Task: estimate the RPBE on rescaled rev-vdW-DF2 geometries result for Ni-terminated δ-Ni2Si(100) with subsurface interstitial C (axis order b < a < c, 1.9 nm⁻² of C, most stable site (depth 2.15–4.3 Å)) (remark: the same calculation in rev-vdW-DF2 missed its lab check on pure metals).
Answer: energy relative to adsorbed C 1.27 eV